ωB97X-D3(BJ) run on gas-phase abstraction reaction of H atoms with YCl3 to give YCl2 and HCl finished: Hirshfeld charge q(Y) in the first product = 0.60 e, newly formed H–Cl bond distance in product 2 = 1.28 angstrom, Mayer bond order of the new H-Cl bond in the second product = 0.99